Computed values

compound, symmetry, functional, result
orthorhombic SnIn2Pd8, Immm, r2SCAN meta-GGA, nearest-neighbour Pd–In distance 2.71 Å; nearest-neighbour Pd–Sn distance 2.75 Å; Pd–Pd nearest-neighbor distance 2.77 Å
α-O2AuF6, -, r2SCAN+rVV10 shifted to the HSE06 gap, "calculated offset of the absorption onset above the band gap 0.06 eV; absorption threshold for vertical transitions at α = 10 μm⁻¹ 2.06 eV; direct-transition absorption coefficient α(589 nm) 13 per μm; ideal solar cell efficiency η (thickness L = 0.5 μm, direct absorption) 25.9 %"
CaNi6Ge4, P-6m2, r2SCAN meta-GGA, optical reflectivity R at 450 nm 44 %; optical reflectivity R at 550 nm 54 %; optical reflectivity R at 633 nm 56 %; optical reflectivity R at 650 nm 56 %
rhombohedral Ag2Ca2SrGe2, R-3m, r2SCAN meta-GGA, real part of the dielectric constant at a wavelength of 633 nm 22; absorptive part ε2 of the complex permittivity for 633 nm light 13